InS2 (P-3m1) by GGA-PBEsol -> density of states within about 0.2 eV of the Fermi level 0.643 states/eV per atom, mean Fermi velocity 5.618 10⁵ m/s
rhombohedral LiScTi₂O₆ (R3) by r²SCAN -> volume 10 Å³ per atom
rhombohedral HfZr₂Ti₂O₁₀ (R3m), at 5 GPa by GGA-PBEsol -> calculated band gap 1.8 eV
orthorhombic CdMg₄S₂Se₃ (Imm2) by r²SCAN -> electron effective mass 0.24 electron masses
hexagonal Kr (P6₃/mmc) by DFT-LDA -> electron effective mass 0.40 electron masses; vs observed: Kr (solid, Fm-3m): electron mass = 0.5 m_e (from Wannier series of methyl iodide impurity, impurity absorption spectra)
trigonal Ta₃TiC₂Si₂ (P3m1) by RPA@r²SCAN -> formation energy -0.6 eV per atom
trigonal MnN₂S₂ (P3̄m1) by CAM-B3LYP -> calculated band gap 3.1 eV
C8H12O4 (P-1), at 6 GPa by HSE06+D3(BJ) -> lowest optical phonon at the zone centre (negative if imaginary) 101.8 cm⁻¹
triclinic Mg₂Ge₂SbPAs₂ (P1), on the lattice of Mg2Sn2SbPAs2 by GGA-PBEsol (remark: doubtful: the gap is so narrow that the bands may be crossed or inverted) -> calculated smallest direct gap 0.112 eV
cubic SnTe by TASK -> calculated smallest direct gap 0.487 eV; vs observed: band gap = 0.3 eV (0 K)
cubic Cd₃SbCl₃ (Pm3̄m) by optB88-vdW -> Poisson's ratio (Hill average) 0.321, longitudinal speed of sound in a polycrystal 3.809 km/s, transverse speed of sound in a polycrystal 1.956 km/s, elastic Debye temperature 217.8 K
C7H5Br2NO2 (P-1), +1% uniaxial strain along [010] by r²SCAN+rVV10 (remark: doubtful) -> electron effective mass 5.49 electron masses
In2Cu2BiSb (P-4m2), at 4 GPa by optB88-vdW (remark: doubtful: the k-mesh, or the interpolation on it, may be too coarse) -> density of states within about 0.2 eV of the Fermi level 0.496 states/eV per atom
rock-salt SrO (Fm3̄m), +2% biaxial strain in the (110) plane by DD-r²SCANH -> calculated band gap 5.8 eV; vs observed: unstrained SrO (Fm-3m): band gap = 5.8 eV
trigonal NiAg₄Al₅ (P3m1) by EAM (force field) (remark: doubtful: it relaxed to a cell whose proportions differ from the given one's by over 8%) -> volume 16 Å³ per atom
monoclinic SnPt₃S₈ (C2/m) by r²SCAN+rVV10 (remark: doubtful: it includes the strain energy of another functional's geometry) -> formation energy -0.6 eV per atom
trigonal Al₂Ga₂SSe₅ (P3̄m1) by HSE06+D3(BJ) (remark: doubtful: it includes the strain energy of another functional's geometry) -> formation energy -0.8 eV per atom
rhombohedral Li₇VO₆ (R3) by r²SCAN -> volume 8 Å³ per atom
monoclinic In₃Ga₂P₂Sb₃ (C2) by TPSS (remark: doubtful: it includes the strain energy of another functional's geometry) -> formation energy -0.1 eV per atom
monoclinic CuAl₂S₃I (Cm), +4.5% uniaxial strain along [100], other dimensions held by PET-MAD-S 1.6 (machine-learned potential) -> energy relative to the unstrained cell 11.67 meV/atom, uniaxial stress, positive in tension 3.645 GPa
monoclinic ZrGe₂Si₃N₈ (Cc) by HSE (remark: doubtful) -> electron effective mass 0.93 electron masses
WCo4Rh4 (Cm), -1% biaxial strain in the (100) plane by GGA-PBEsol -> calculated band gap 0.0 eV
orthorhombic Nb₂WReSe₈ (Pmm2) by HSE (remark: doubtful: it includes the strain energy of another functional's geometry) -> formation energy -0.7 eV per atom
cubic SrVF₆ (Fm3̄m) by LAK (remark: doubtful: it includes the strain energy of another functional's geometry) -> formation energy -3.6 eV per atom